Calculated properties

DFT (r2SCAN) gives an aluminum atom occupying a silicon lattice site (5-fold site) in SnPd4Ca2Si3 (#115) (1 in 12) a density of electronic states g(E) within roughly 0.4 eV on either side of the Fermi level of 0.447 states/eV per atom.
vdW-DF2 predicts that a neutral vacancy on the antimony sublattice in Co2Hf5Sb (#69) (32-atom cell) has a density of electronic states g(E) within roughly 0.4 eV on either side of the Fermi level of 1.120 states/eV per atom.
GAM predicts that Ni5Co7 (#25) has a density of electronic states g(E) within roughly 0.4 eV on either side of the Fermi level of 1.108 states/eV per atom, a near-E_F spin polarization of -76.72 % and a highest spin moment of any atom of 1.845 μB.
DFT (PBEsol) gives a tungsten atom occupying a niobium lattice site in Mo2NbHfN4 (#156) (1 in 4) a density of electronic states g(E) within roughly 0.4 eV on either side of the Fermi level of 0.473 states/eV per atom.
DFT (r2SCAN) predicts that PdZnPu (#74) has a density of electronic states g(E) within roughly 0.4 eV on either side of the Fermi level of 1.323 states/eV per atom, a near-E_F spin polarization of 55.25 % and a highest spin moment of any atom of 5.468 μB.
MS0 predicts that a neutral Ti vacancy in Ba3Ti2InO9 (P-3m1) (30-atom cell) has a density of electronic states g(E) within roughly 0.4 eV on either side of the Fermi level of 0.362 states/eV per atom, a near-E_F spin polarization of 1.88 %, a total magnetization of the cell of 4.628 μB and a highest spin moment of any atom of 0.855 μB.
AM05 predicts that Al substituting for In (site 1 of 2) in Sc12TiIn3 (P4/mmm) (1 in 6) has a density of electronic states g(E) within roughly 0.4 eV on either side of the Fermi level of 1.426 states/eV per atom.
DFT (LDA) predicts that Sb substituting for S (5-fold site) in NpS2 (P4/nmm) (12.5% Sb) has a density of electronic states g(E) within roughly 0.4 eV on either side of the Fermi level of 2.135 states/eV per atom, a near-E_F spin polarization of 82.88 %, a total magnetization of the cell of 11.98 μB and a highest spin moment of any atom of 3.278 μB.
DFT (PBEsol) gives a rhodium atom occupying a sulfur lattice site (site 1 of 3) in Cu2C3S3 (#2) (1 in 12) a density of electronic states g(E) within roughly 0.4 eV on either side of the Fermi level of 0.298 states/eV per atom.
r2SCAN+SOC gives a tungsten atom occupying a tantalum lattice site in FeTaSi (#62) (1 in 8) a density of electronic states g(E) within roughly 0.4 eV on either side of the Fermi level of 0.627 states/eV per atom.
DFT (PBEsol) predicts that a boron atom occupying a carbon lattice site (site 1 of 2) in beta-Nb2C (4.17% B) has a density of electronic states g(E) within roughly 0.4 eV on either side of the Fermi level of 0.505 states/eV per atom.
optB88-vdW gives a neutral palladium-on-scandium antisite in Pd2ScLa (#123) (32-atom cell) a density of electronic states g(E) within roughly 0.4 eV on either side of the Fermi level of 0.814 states/eV per atom.
DFT (LDA) gives a zirconium atom occupying a tantalum lattice site in ZnFe4Ta (#216) (1 in 4) a density of electronic states g(E) within roughly 0.4 eV on either side of the Fermi level of 0.893 states/eV per atom, a near-E_F spin polarization of -11.63 %, a total magnetization of the cell of 20.39 μB and a highest spin moment of any atom of 1.404 μB.
hybrid DFT (HSE06) gives substitutional strontium in Mo (3.12% Sr) a density of electronic states g(E) within roughly 0.4 eV on either side of the Fermi level of 0.442 states/eV per atom.
DFT (r2SCAN) gives Mn6PtFe (#187) a density of electronic states g(E) within roughly 0.4 eV on either side of the Fermi level of 1.113 states/eV per atom.
AM05 predicts that Nb6CP2 (#12) has a density of electronic states g(E) within roughly 0.4 eV on either side of the Fermi level of 0.464 states/eV per atom.
DFT (PBEsol) predicts that a hafnium atom occupying a tantalum lattice site in Au5Ta (#38) (1 in 6) has a density of electronic states g(E) within roughly 0.4 eV on either side of the Fermi level of 0.493 states/eV per atom.
MGGAC gives a neutral sulfur-on-carbon antisite in GaTi4C2S (#187) (32-atom cell) a density of electronic states g(E) within roughly 0.4 eV on either side of the Fermi level of 0.342 states/eV per atom.
hybrid DFT (HSE06) gives a neutral N vacancy in Ti2BN (Cmcm) (32-atom cell) a density of electronic states g(E) within roughly 0.4 eV on either side of the Fermi level of 0.290 states/eV per atom.
rev-vdW-DF2 predicts that a copper atom occupying a nickel lattice site in Ni3Ta (#223) (1 in 24) has a density of electronic states g(E) within roughly 0.4 eV on either side of the Fermi level of 0.809 states/eV per atom.
hybrid DFT (HSE06) gives La8P4S3 (#12) a density of electronic states g(E) within roughly 0.4 eV on either side of the Fermi level of 0.406 states/eV per atom.
DFT (r2SCAN) gives a gallium atom occupying a silver lattice site in Ag3Pt (#221) (1 in 24) a density of electronic states g(E) within roughly 0.4 eV on either side of the Fermi level of 0.243 states/eV per atom.
DFT (PBEsol) predicts that a neutral vacancy on the chromium sublattice in Cr2MnTeO8 (#65) (24-atom cell) (remark: not the ground state) has a density of electronic states g(E) within roughly 0.4 eV on either side of the Fermi level of 0.385 states/eV per atom, a near-E_F spin polarization of 31.83 %, a total magnetization of the cell of 10.04 μB and a highest spin moment of any atom of 2.245 μB.
DFT (PBEsol) gives an indium atom occupying an aluminum lattice site (11-fold site) in epsilon-Al8Fe5 (1 in 16) a density of electronic states g(E) within roughly 0.4 eV on either side of the Fermi level of 0.543 states/eV per atom, a near-E_F spin polarization of -50.03 %, a total magnetization of the cell of 15.09 μB and a highest spin moment of any atom of 1.938 μB.
vdW-DF2 predicts that a neutral Ni vacancy (next to 2 Fe, 6 Ni and 4 Pt) in FePt4Ni3 (P4mm) (32-atom cell) has a density of electronic states g(E) within roughly 0.4 eV on either side of the Fermi level of 1.195 states/eV per atom, a near-E_F spin polarization of -37.05 %, a total magnetization of the cell of 24.28 μB and a highest spin moment of any atom of 3.091 μB.
PBEsol+D3(BJ) predicts that CuCdZn2O4 (P3m1) has a density of electronic states g(E) within roughly 0.4 eV on either side of the Fermi level of 0.491 states/eV per atom and a highest spin moment of any atom of 0.000 μB.
BLYP gives HfW2TiO8 (Immm) a density of electronic states g(E) within roughly 0.4 eV on either side of the Fermi level of 0.351 states/eV per atom.
rVV10 predicts that GaAlAg12In2 (#139) has a density of electronic states g(E) within roughly 0.4 eV on either side of the Fermi level of 0.322 states/eV per atom and a ΔE_mix vs. P4/mmm InAg6Al and P4/mmm InAg6Ga of 0.017 meV/atom.
DFT (PBEsol) predicts that Ru6Nb2TaTi3 (#164) has a density of electronic states g(E) within roughly 0.4 eV on either side of the Fermi level of 1.117 states/eV per atom.
rev-vdW-DF2 predicts that a niobium atom occupying a ruthenium lattice site (site 1 of 2) in 9R-RuBaO3 (#166) (1 in 6) has a density of electronic states g(E) within roughly 0.4 eV on either side of the Fermi level of 0.522 states/eV per atom.
hybrid DFT (HSE06) gives an antimony atom occupying a tin lattice site in Sn3Y5 (#193) (1 in 12) a density of electronic states g(E) within roughly 0.4 eV on either side of the Fermi level of 0.474 states/eV per atom.
DFT (LDA) predicts that Br substituting for Se (site 6 of 9) in Ti2Sn3SSe9 (P1) (1 in 18) has a density of electronic states g(E) within roughly 0.4 eV on either side of the Fermi level of 0.335 states/eV per atom.